* amorphous InGaZnO4, Ga atom (bonded to 4 O; to 5 O without the defect; 2.16 Å from the defect) at an O vacancy holding one H (charge +1; as H on metal; the missing O was bonded to 1 In, 2 Ga and 1 Zn; nearest metals Zn at 2.0 Å, Ga at 2.2 Å, In at 2.3 Å, Zn at 3.3 Å and Ga at 3.4 Å): r2SCAN meta-GGA (remark: such values missed their lab check; a learned potential made the glass; includes a lasting rearrangement of the glass) quadrupole coupling C_Q of ⁷¹Ga 21.8 MHz, field-gradient asymmetry η 0.33
* non-crystalline In–Ga–Zn oxide with [In]:[Ga]:[Zn] = 3:2:1, Ga atom (bonded to 5 O; to 4 O without the defect; 2.62 Å from the defect) at interstitial H (charge -1; as a hydroxyl; nearest metals Zn at 2.6 Å, Ga at 2.6 Å, In at 2.8 Å, Ga at 2.9 Å and Zn at 3.3 Å): LAK on r2SCAN geometries (remark: such values missed their lab check; a learned potential made the glass; metals trap two of the electrons, and in HSE06 such forms are almost never as stable as charge +1; includes a lasting rearrangement of the glass) quadrupole coupling C_Q of ⁷¹Ga 10.0 MHz